orthorhombic Ru3Zn2Si (Cmmm) was studied in PBEsol, where its formation energy per atom equals -0.22 eV/atom.